Computed values

Mo2S3 (dimolybdenum trisulfide) (space group P21/m) by DFT-r2SCAN (remark: has imaginary modes; without LO-TO splitting) -> highest phonon wavenumber at q = 0 (without LO–TO splitting) 469 1/cm
TiGe2F8 (space group C2/m) by r2SCAN+U+rVV10 (remark: has imaginary modes; without LO-TO splitting) -> highest phonon wavenumber at q = 0 (without LO–TO splitting) 598 1/cm
Cu2SnO3 (space group Imm2) by DFT-r2SCAN (remark: has imaginary modes; without LO-TO splitting) -> highest phonon wavenumber at q = 0 (without LO–TO splitting) 608 1/cm
CdIn2SnAs4 (space group I-42m) by r2SCAN+rVV10 (remark: without LO-TO splitting) -> highest phonon wavenumber at q = 0 (without LO–TO splitting) 229 1/cm
langasite-type barium niobium gallium silicate by DFT-r2SCAN (remark: without LO-TO splitting) -> highest phonon wavenumber at q = 0 (without LO–TO splitting) 998 1/cm
Ba3SrRe2O9 (space group P63/m) by DFT-r2SCAN (remark: without LO-TO splitting) -> highest phonon wavenumber at q = 0 (without LO–TO splitting) 803 1/cm
LaSiTe3 (space group P21/c) by r2SCAN+rVV10 (remark: without LO-TO splitting) -> highest phonon wavenumber at q = 0 (without LO–TO splitting) 493 1/cm
BaCu2Se2 (space group I4/mmm) by DFT-r2SCAN (remark: without LO-TO splitting) -> highest phonon wavenumber at q = 0 (without LO–TO splitting) 182 1/cm
CaZn3O4 (space group Amm2) by DFT-r2SCAN (remark: has imaginary modes; without LO-TO splitting) -> highest phonon wavenumber at q = 0 (without LO–TO splitting) 577 1/cm
Sm(SO4)(OH) (space group P21/c) by DFT-r2SCAN (remark: without LO-TO splitting) -> highest phonon wavenumber at q = 0 (without LO–TO splitting) 3683 1/cm
SrInAsO (space group P63mc) by DFT-r2SCAN (remark: without LO-TO splitting) -> highest phonon wavenumber at q = 0 (without LO–TO splitting) 559 1/cm
VWSe2S2 (space group P-6m2) by r2SCAN+U+rVV10 (remark: without LO-TO splitting) -> highest phonon wavenumber at q = 0 (without LO–TO splitting) 427 1/cm
Sc3MoO7 (space group C2221) by r2SCAN+U (remark: has imaginary modes; without LO-TO splitting) -> highest phonon wavenumber at q = 0 (without LO–TO splitting) 884 1/cm
Ba(OH)2·H2O (space group Pmc21) by r2SCAN+rVV10 (remark: without LO-TO splitting) -> highest phonon wavenumber at q = 0 (without LO–TO splitting) 3761 1/cm
CuS2F (space group C2221) by r2SCAN+rVV10 (remark: without LO-TO splitting) -> highest phonon wavenumber at q = 0 (without LO–TO splitting) 655 1/cm
ZnAlF5 (space group Immm) by DFT-r2SCAN (remark: has imaginary modes; without LO-TO splitting) -> highest phonon wavenumber at q = 0 (without LO–TO splitting) 743 1/cm
kieserite-type ZnSeO4·H2O by DFT-r2SCAN (remark: without LO-TO splitting) -> highest phonon wavenumber at q = 0 (without LO–TO splitting) 3293 1/cm
ZrMnP (space group Pnma) by DFT-r2SCAN (remark: without LO-TO splitting) -> highest phonon wavenumber at q = 0 (without LO–TO splitting) 379 1/cm
SrTa2O6 (strontium metatantalate) (space group P4/mmm) by DFT-r2SCAN (remark: without LO-TO splitting) -> highest phonon wavenumber at q = 0 (without LO–TO splitting) 906 1/cm
LaCuMg2S4 (space group Cmcm) by DFT-r2SCAN (remark: has imaginary modes; without LO-TO splitting) -> highest phonon wavenumber at q = 0 (without LO–TO splitting) 377 1/cm
SrAl2SiO3N2 (space group P212121) by DFT-r2SCAN (remark: without LO-TO splitting) -> highest phonon wavenumber at q = 0 (without LO–TO splitting) 1007 1/cm
MoAl3 (space group C2/m) by DFT-r2SCAN (remark: without LO-TO splitting) -> highest phonon wavenumber at q = 0 (without LO–TO splitting) 418 1/cm
La5V2O12 (space group C2) by r2SCAN+U (remark: without LO-TO splitting) -> highest phonon wavenumber at q = 0 (without LO–TO splitting) 767 1/cm
Ge3SeS2 (space group P21/m) by r2SCAN+rVV10 (remark: without LO-TO splitting) -> highest phonon wavenumber at q = 0 (without LO–TO splitting) 308 1/cm